Computed values

compound  symmetry  case  theory  remark  isotropic ⁵⁹Co hyperfine coupling a [MHz]  axial ⁵⁹Co hyperfine coupling b (A∥ = a + 2b) [MHz]
MgO  Fm-3m  Co on Mg's site, charge +2, spin 1/2, about D3d symmetry, nucleus: Co with 6 O at 1.92 Å, part of the defect and with the most spin  DD-PBE0 on HSE06 geometries  transition-metal guests' couplings missed their lab check; the orbital term is left out, and may be large  -84.2  132